DFT results

[r²SCAN+rVV10] a proton bound to O at the 180° domain wall on (11-20) in wurtzite ZnO, the armchair inversion boundary, charge +1, one defect per 116 Å² of wall, wall moving held flat (remark: not checked against measurements): barrier for the same area of wall without the defect = 0.975 eV
[r²SCAN+rVV10] clean GaN(11-20), reaction H2O(g) → OH* + H* (dissociative adsorption; OH goes to the Ga atom and H to the N atom) at two bonded surface atoms (bare Ga and bare N), 1.14 nm² cell: zero-point correction to the activation barrier (from the adsorbed state) = -0.13 eV, zero-point correction to the transition-state energy (relative to the separated reactants) = -0.01 eV, zero-point correction to the adsorption energy before reaction = 0.12 eV, zero-point correction to the reaction energy (from the separated reactants to the product) = 0.10 eV
[PBEsol ΔSCF on r²SCAN geometries] a-Al2O3 between tungsten (110) contacts, Al atom (bonded to 5 O at 1.79 to 2.05 Å; 5.5 Å into the amorphous Al2O3 from the electrode's outer plane) in a stack (remark: atoms' shifts narrowly missed their lab check; one small model of the interface; the stack has a lower, rebuilt form; the shift's zero is unsure by a few tenths of an eV; the frozen core made Al's shifts 12% off in test molecules): core-level Al 2p binding-energy shift (relative to the mean line 3 to 5.5 Å from the metal in the amorphous Al2O3) = 0.44 eV, initial-state part of the Al 2p shift (relative to the mean line 3 to 5.5 Å from the metal in the amorphous Al2O3) = 0.43 eV, final-state (screening) part of the Al 2p shift (relative to the mean line 3 to 5.5 Å from the metal in the amorphous Al2O3) = 0.01 eV
[DD-PBE0] chlorine incorporated in place of oxygen in the amorphous In2O3 network, on the site of a host O formerly bound to In (2.09 Å), In (2.14 Å), In (2.21 Å) and In (2.27 Å) (remark: a learned potential made the glass; not checked against measurements; one site in one model; a lower form of another sort isn't counted): reaction energy of filling the O vacancy (negative if favourable) (from ½Cl2, charge 0 when empty and +1 when filled, Fermi level at the conduction band minimum) = -1.25 eV, reaction energy of filling the O vacancy (negative if favourable) (from ½Cl2, charge +2 when empty and +1 when filled, Fermi level at the conduction band minimum) = -1.21 eV
[LDA] rutile TiO2 codoped with 1 Al_Ti and 1 Ta_Ti per 8 f.u., most stable candidate in the search, +2% biaxially strained (001) layer with Cm symmetry, rutile prototype axes with b ≥ a (remark: not checked against measurements; undoped rutile TiO2 comes out much too soft; includes local shifts around the defects): mean polar displacement of Ti along a = 0.024 Å, mean polar displacement of Ti along b = 0.024 Å, mean polar displacement of Ti along c = 0.031 Å
[ωB97M-V//ωB97X-D3(BJ)] gaseous Au(NH3), name: amminegold: Au 6s share of the extra electron's orbital in the fragmented anion = 98 %, root-mean-square radius of the extra electron's orbital in the fragmented anion = 2.0 Å
[r²SCAN+rVV10] a shorted capacitor of polar (Pca21) Hf0.5Zr0.5O2 (001) on W(110) and under Mo(110), 8 cation planes thick, ordered alloy, bcc W and bcc Mo strained to fit the film, abrupt single-domain model, polarization counted from cubic fluorite, polarized away from the top interface, planes counted from the interface that the polarization points away from (remark: not checked against measurements): mean cation Bader charge in cation plane 1 = 2.45 e, mean cation Bader charge in cation plane 2 = 2.67 e, mean cation Bader charge in cation plane 3 = 2.67 e, mean cation Bader charge in cation plane 4 = 2.67 e, mean cation Bader charge in cation plane 5 = 2.67 e, mean cation Bader charge in cation plane 6 = 2.67 e
[HSE06] indium gallium zinc oxide (P2/m), (Mg_Zn–Zn_Ga) defect complex, Ga and Zn ordered in rows, charge 0, spin 1/2, about C1 symmetry, nucleus: O with 3 Zn at 1.98 to 1.99 Å and 1 Ga at 2.00 Å, 2.63 Å from the atom with the most spin: isotropic ¹⁷O hyperfine coupling a = -8.96 MHz, axial ¹⁷O hyperfine coupling b (A∥ = a + 2b) = -13.2 MHz, quadrupole coupling eQVzz/h of ¹⁷O = -1.87 MHz, field-gradient asymmetry η = 0.50, net spin on the atom (in its Voronoi cell) = 0.074 electrons, net s spin on the atom (in its PAW sphere) = 0.002 electrons
[PBE0-D3(BJ)] gas-phase reaction LiEt → LiH + C2H4: magnitude of the transition state's imaginary frequency = 501 cm-1, C-H distance in the transition state (breaking bond) = 1.937 Å, Li-C distance in the transition state (breaking bond) = 2.086 Å, Li-H distance in the transition state (forming bond) = 1.610 Å
[r2SCAN] P-4m2 Si3Ge with 0.694% of the Si atoms replaced by P (2.5×10²⁰ cm⁻³), ordered alloy, periodic array of neutral dopants, site beside 4 Si, at the undoped r2SCAN lattice, site symmetry -42m, no spin-orbit coupling (remark: not checked against measurements; another form is close in energy, and other methods may prefer it): shift of the valence band edge on doping (aligned at the host's cores) = -0.014 eV, spectral weight kept by the valence band edge = 98 %, share of the valence band edge on P = 0.3 %, shift of the conduction band edge on doping (aligned at the host's cores) = -0.016 eV, spectral weight kept by the conduction band edge = 100 %, share of the conduction band edge on P = 0.4 %
[r²SCAN+rVV10] freestanding AlN thin film with (0001) orientation and 6 cation layers derived from the wurtzite structure (P63mc), cell: 2×2, cell area: 33 Å², adsorbates per cell: 4 × (Cl⁻ on positive face + H⁺ on negative face) (remark: not checked against measurements; includes the effect of the field from its faces' net charge): excess stress per face along the cell's 6.20 Å edge (positive if tensile) = 0.74 N/m, excess stress per face perpendicular to the cell's 6.20 Å edge (positive if tensile) = 0.74 N/m, magnitude of the shear excess stress per face along the cell's 6.20 Å edge = 0.00 N/m
[HSE06] near-interfacial V_Si center in a SiO2-on-Si(110) stack, 4.7 Å from interface 1 into the Si, bonded to 4 Si atoms (remark: one site in one model; this method missed its lab check): effective correlation energy U (charge -1) = 0.28 eV
[transition-state theory on r²SCAN+rVV10] β-Si3N4(0001) surface with OH and NH densities of 6.0 and 6.0 nm⁻², respectively, reaction O-H* + MoCp2H2 → O-MoH(C5H5)2* + H2 (MoCp2H2 = bis(cyclopentadienyl)dihydridomolybdenum), in-plane cell area 1.50 nm², pressure of the gas 10 Pa (remark: this method missed its lab check on sticking probabilities; the slab has a lower form; with estimated vibrations): log10 of the net rate per site in s⁻¹, ignoring competing reactions (150 °C) = -10.7, log10 of the net rate per site in s⁻¹, ignoring competing reactions (250 °C) = -8.7, log10 of the net rate per site in s⁻¹, ignoring competing reactions (350 °C) = -7.3, log10 of the net rate per site in s⁻¹, ignoring competing reactions (450 °C) = -6.2
[ωB97M-V//ωB97X-D3(BJ)] gaseous BHMe2, name: dimethylborane: change in the cation's energy on relaxing from the neutral's geometry = -0.96 eV
[RPBE on rescaled r²SCAN geometries] an extra N atom in amorphous Ta36Si14N50, in one cell, at the highest saddle of the easiest endless path, with nearby atoms Ta 1.89, Ta 1.99, Ta 2.23 Å away, without zero-point energy (remark: not checked against measurements; the glass itself settled at a site, which makes this unsure; a saddle's energy may be too low, if the glass itself settled; exchange with the host's own atoms wasn't searched, and may be easier; for H in metallic glasses such barriers are mostly above the measured ones; a learned potential made the glass): activation energy of diffusion = 2.78 eV
[HSE06 on r²SCAN geometries] GaP (F-43m), antiphase boundary on (110), after sliding sideways from the ideal structure, with 10×10²⁰ free electrons per cm³ (remark: not checked against measurements; the cell has little or no gap): fault energy = 554 mJ/m²
[rev-vdW-DF2] Mg in place of one Ni atom 1.7 Å below the Ni/Si-terminated NiSi(111) surface, axes b < a < c, Mg relaxes off the site (remark: this method missed its lab check on pure metals; a host atom moved far off its site; metastable, as a structure with a displaced host atom lies lower): substitution energy (Mg taken from solid Mg, Ni returned to ferromagnetic solid Ni) = 1.73 eV, segregation energy (from the like site 4.0 Å deep, negative if this site is favored) = -0.71 eV
[scalar-relativistic LDA] pair of neutral Ca and Bi atoms in vacuum, lowest state found, referenced to the free atoms (remark: not checked against measurements): interaction energy (0.3 Å apart) = 9434.9 eV, interaction energy (0.35 Å apart) = 6348.6 eV, interaction energy (0.4 Å apart) = 4380.5 eV, interaction energy (0.45 Å apart) = 3108.7 eV, interaction energy (0.5 Å apart) = 2273.7 eV, interaction energy (0.6 Å apart) = 1292.4 eV
[PBEsol] zirconium trialuminide (I4/mmm), O_i defect, D0_23 structure (remark: not checked against measurements): formation energy relative to that of O's most stable site (extreme Al-rich limit, where a native defect costs no energy) = 0.62 eV, formation energy relative to that of O's most stable site (extreme Zr-rich limit, where a native defect costs no energy) = 0.00 eV, formation energy relative to that of O's most stable site (chemical potentials midway between their two extremes) = 0.00 eV
[PBEsol ΔSCF on r²SCAN+rVV10 geometries] clean Mo(110) surface, C atom (in C2H5; bonded to 2 H and C, and to 3 Mo of the surface; one of 2 alike) of the adsorbed product of the step ZnEt* → Zn* + Et* (earlier: ZnEt2 dissociates at its bond to Et), areal coverage of 0.89 per square nanometer (remark: not checked against measurements; the product may have lower forms): core-level C 1s binding-energy shift (relative to C bonded to 3 H and C in gaseous ZnEt2, after adding the adsorbate-free surface's work function) = -0.93 eV
[transition-state theory on optB88-vdW//r²SCAN+rVV10] a-Al2O3 (7.2 OH/nm²), reaction O-H* + MoOCl4 → O-MoOCl3* + HCl at a full inhibitor layer of (dimethylamino)trimethylsilane (bound by SiMe3(NMe2) + H* → SiC3H9* + C2H7N; 2.7 per nm²), in-plane cell area 1.11 nm², pressure of the gas 10 Pa (remark: not checked against measurements; one patch of a glass that a learned potential made; the slab has a lower form; with estimated vibrations): log10 of the net rate per site in s⁻¹, ignoring competing reactions (250 °C) = -4.7, log10 of the net rate per site in s⁻¹, ignoring competing reactions (400 °C) = -3.7, log10 of the net rate per site in s⁻¹, ignoring competing reactions (550 °C) = -3.1
[PBE0-D3(BJ)//ωB97X-D3(BJ)] the gas-phase dissociative ionization e⁻ + ZnClBr → ZnCl + Br⁺ + 2 e⁻ (remark: not checked against measurements): thermochemical threshold energy at 0 K = 15.57 eV
[harmonic transition-state theory on optB88-vdW//rev-vdW-DF2] the reaction Ta(NH3)F3* → Ta(NH2)F3* + H* on N-terminated ε-TaN(10-11) (remark: the same calculation in rev-vdW-DF2 missed its lab check on barriers): log10 of the forward rate constant in s⁻¹ (200 °C) = 6.4, log10 of the forward rate constant in s⁻¹ (300 °C) = 7.5, log10 of the forward rate constant in s⁻¹ (400 °C) = 8.3, log10 of the backward rate constant in s⁻¹ (300 °C, per site at unit coverages) = -7.2
[r²SCAN ΔSCF on r²SCAN+rVV10 geometries] clean Ir(111) surface, C atom (bonded to 2 H and 2 C; one of 2 alike) of intact adsorbed (1,3-cyclohexadiene)(methylcyclopentadienyl)iridium, areal coverage of 0.98 per square nanometer (remark: its lab check passed, but had no case like this; partly dissociated, with a bond stretched by over 18%; the hole is probably overscreened in this small cell; a charge-transfer final state, so the main line may lie higher): core-level C 1s binding energy (from the Fermi level, calibrated to one measured line) = 285.42 eV